Calculated properties

When a Zn atom (bonded to 4 O; 3.31 Å from the defect) at an O vacancy (charge 0; the missing O was bonded to 1 In, 1 Ga and 2 Zn; nearest metals Zn at 1.4 Å, Zn at 1.7 Å, In at 2.3 Å, Ga at 2.7 Å and Ga at 3.1 Å) in InGaZnO4 (amorphous, quench rate = 3 K/ps) is calculated with LAK on r2SCAN geometries (remark: such values missed their lab check; a learned potential made the glass; includes a lasting rearrangement of the glass), the ⁶⁷Zn C_Q is -27.2 MHz.